Computed values

## CaNiGe (P4/nmm), (100) surface, 12.4 Å film
LDA results
remark: doubtful: it includes the strain energy of another functional's geometry
specific surface energy: 1.1 J m⁻²

## LaYbSe2S (Cmc21)
SOGGA results
effective mass of electrons: 0.53 m₀

## Nb2BGe (P63/mmc), Zn_Ge, 1 of 8 replaced
PBEsol results
remark: doubtful
energy of substitution: 1.1 eV

## MnFe2Co2 (C2/m)
PBEsol results
remark: doubtful
calculated band gap E_g: 0.0 eV